BaSrPtZn (No. 160) by DFT-PBEsol => E_form -0.55 eV per atom
Mg2SeTe (P4/mmm) by DFT-PBEsol => E_form -0.99 eV per atom
TaMoPt₆ (No. 187) by SCAN (remark: doubtful: it includes the strain energy of another functional's geometry) => E_form -0.57 eV per atom
AuCu₆Zn (No. 123) by optB88-vdW (remark: doubtful: it includes the strain energy of another functional's geometry) => E_form -0.03 eV per atom